Simulation summary

The band of the antisymmetric C-H stretch of CH3 bonded to Al and Si (one mode per cell) at the reacting site after the step SiMe3(NMe2) → SiMe3* + NMe2* on bare AlN(10-10) (0.9 nm² cell) was studied in rev-vdW-DF2 (remark: the product may have lower forms), where its average length of the stretching bonds equals 1.112 Å.
Within DFT-LDA, wurtzite Al0.75Sc0.25N with Hf on 4.17% of the cation sites and C on 4.17% of the anion sites (stress-free, one quasi-random Al34Sc12Hf2C2N46 cell) is found to have a low-frequency dielectric constant for E ⊥ c, clamped cell of 9.73 and a static dielectric constant parallel to c at constant strain, ε_∥^S of 14.45.
Within PW6B95-D3(BJ)//ωB97X-D3(BJ), the gas-phase silylation NiCp2 + SiH4 → Ni(SiH3)Cp + CpH (remark: not checked against measurements) is found to have a ΔH_r(T = 298 K) of 151.3 kJ mol⁻¹.
breakup of surface-bound O₂ into 2 adsorbed O on Mo₅Si₃(110) terminated by Si was studied in optB88-vdW//rev-vdW-DF2 (remark: not checked against measurements), where its ΔE_rxn (species adsorbed separately) equals -4.46 eV.
SiMe3(NMe2) adsorbed on hydroxylated wurtzite ZnO(0001), with 5.6 bridging OH per nm² (coverage 0.92 per nm², intact) was studied in r2SCAN+rVV10 (remark: not checked against measurements; the slab has an unscreened polarization field; a bond of the surface opens), where its E_ads (negative for stable adsorption) equals -1.00 eV.
A free-standing 1.05 nm thick (100) film of cubic AlIr (space group Pm3̄m, No. 221) (7 atomic layers, both faces Al-terminated) was studied in r2SCAN meta-GGA (remark: not checked against measurements; magnetic here, unlike the bulk, perhaps spuriously), where its energy per atom relative to the bulk crystal at 0 K (excess atoms referenced to Al metal) equals 0.262 eV atom⁻¹ and its nominal-area surface energy γ (0 K, excess atoms at the chemical potential of bulk Al metal) equals 1.64 J m-2.
polar orthorhombic (Pca21) Hf0.5Zr0.5O2 with La on 6.25% of the cation sites, Ti on 3.12% of the cation sites and compensating vacancies on 1.56% of the O sites (stress-free, one quasi-random Zr15Hf14La2TiO63 cell) was studied in HSE06 hybrid DFT (remark: not checked against measurements), where its one third of the trace of the optical dielectric tensor equals 4.55.
Within ωB97M-V//ωB97X-D3(BJ), the gas-phase dissociation MoCpH2⁺ (rearranged) → MoCpH⁺ + H (remark: not checked against measurements) is found to have a ΔE of dissociation at 0 K of 2.50 eV.
Within HSE06 ΔSCF on r2SCAN geometries, a missing O atom in anatase (O₂Ti) (charge +2, atom: O with 3 Ti at 1.83 to 2.05 Å, 2.4 Å from the defect) (remark: such values missed their lab check) is found to have a binding-energy shift of the O 1s photoemission peak from its position in the defect-free material of 0.78 eV.
gaseous Sn(tBu)(NMe2) (name: (tert-butyl)(dimethylamido)tin) was studied in ωB97M-V without VV10//ωB97X-D3(BJ), where its total dipole moment equals 0.66 D.
A Mo interstitial in trigonal CW₂ (space group P3̄1m, No. 162) was studied in RPBE on r2SCAN geometries (remark: not checked against measurements), where its heat of solution of Mo from bulk molybdenum equals 5.78 eV.
polar orthorhombic (Pca21) Hf0.5Zr0.5O2 with Ti on 6.25% of the cation sites (clamped to the polar phase's (001) plane at -2% biaxial strain, in its own lowest orientation, one quasi-random Hf15Zr15Ti2O64 cell) was studied in DFT-LDA (remark: not checked against measurements), where its smallest of the three pseudocubic lattice parameters equals 4.876 Å, its intermediate edge length of the pseudocubic cell equals 5.082 Å and its length of the longest pseudocubic cell edge equals 5.201 Å.
An O atom (bonded to 1 In, 1 Ga and 2 Zn at 1.92 to 2.12 Å) in amorphous In-Ga-Zn-O (In:Ga:Zn = 1:1:2) (defect-free, quenched sample 2) was studied in LAK on r2SCAN geometries (remark: such values missed their lab check; a learned potential made the glass), where its nuclear quadrupole coupling constant C_Q of ¹⁷O equals -1.76 MHz.
the reaction Mo((CH3)3CN)2Cl2* + BH2* → Mo((CH3)3CN)2Cl* + BH2Cl* on Mo(110) was studied in harmonic transition-state theory on r2SCAN+rVV10//rev-vdW-DF2 (remark: the same calculation in rev-vdW-DF2 missed its lab check on barriers), where its common logarithm of the rate constant of the forward reaction in s⁻¹ per site, at 200 °C and unit coverages equals 1.3, its common logarithm of the rate constant of the forward reaction in s⁻¹ per site, at 300 °C and unit coverages equals 3.2, its common logarithm of the rate constant of the forward reaction in s⁻¹ per site, at 400 °C and unit coverages equals 4.5 and its log10 of the backward rate constant in site⁻¹ s⁻¹ at 300 °C and unit coverages equals 11.3.
The initial uptake of HfCl4 after the inhibitor 1,3-diisopropylimidazol-2-ylidene (100 Pa; a layer with a one-molecule gap in each cell wherever it stays, which leaves SiO2 with none) on bare W(110) versus amorphous SiO2 with 4.1 OH per nm² (precursor at 10 Pa) was studied in transition-state theory on rev-vdW-DF2//r2SCAN+rVV10 (no better than guessing on published processes) (remark: this method missed its lab check on sticking probabilities; first steps on ideal surfaces, not a film's selectivity; one patch of a glass that a learned potential made; the slab has a lower form; this approach missed its lab check on selectivity; uptake on SiO2 may be too high; uptake on W(110) may be too high), where its log10 of the uptake rate ratio of W(110) to SiO₂ at 150 °C equals 0.1, its log10 of the uptake rate ratio of W(110) to SiO₂ at 250 °C equals 0.4 and its log10 of the uptake rate ratio of W(110) to SiO₂ at 350 °C equals 1.0.
polar orthorhombic (Pca21) ZrO2 with Gd on 6.25% of the cation sites, Ti on 3.12% of the cation sites and compensating vacancies on 1.56% of the O sites (stress-free, one quasi-random Zr29Gd2TiO63 cell) was studied in DFT-LDA, where its orientationally averaged static dielectric constant, clamped cell equals 26.8, its ε_aa(0) at fixed strain, a being the long axis equals 21.7, its b-axis static k value at fixed strain equals 27.4 and its static relative permittivity ε_r along the polar c-axis at constant strain equals 31.4.